Computed values

Calculations on the second intermediate in the aqueous cleavage of the Si-Si bond of Si(GeH3)(SiH3)(OH)-SiH3 (a cluster model of SiGe) by OH⁻ (3 further explicit waters, etchant at 1 mol/L, associative path; at this point: with the bond broken and a new group on the center) with ωB97M-V/SMD//B3LYP-D4 yield an intrinsic atomic orbital charge on the central Si of 1.09 e and an intrinsic atomic orbital charge on the leaving Si of -0.25 e.
Calculations on a Ga atom (bonded to 4 O; 3.39 Å from the defect) at an O vacancy (charge +2; the missing O was bonded to 1 In, 1 Ga and 1 Zn; nearest metals Zn at 2.3 Å, Ga at 2.7 Å, In at 3.0 Å, In at 3.1 Å and Ga at 3.4 Å) in amorphous mixed oxide of indium, gallium and zinc in the atomic proportions 2:1:2 with LAK on r2SCAN geometries (remark: such values missed their lab check; a learned potential made the glass) yield a quadrupole coupling C_Q of ⁷¹Ga of 18.4 MHz.
Calculations on the gas-phase dissociation Si(iPr)F2 → SiF2 + iPr with B2GP-PLYP-D3(BJ)//ωB97X-D3(BJ) (remark: not checked against measurements) yield a bond dissociation energy at 0 K of 1.49 eV.
Calculations on the etch step F2(g) → F (on a further Si and a further Si) + F (on the site's own Si), with the surface's Si-Si and Si-Ge parted (the first reaction of F2 near the Si-Ge back bond of (*Ge)2(*GeH)SiH; Ge in place of three of the site's Si neighbours) on Si(100)-(2×1) passivated with one H per dimer atom (two per dimer) (cell area 1.18 nm²) with HSE06-D3(BJ)//r2SCAN+rVV10 (remark: not checked against measurements) yield a reaction energy (from the separated reactants to the product) of -5.55 eV.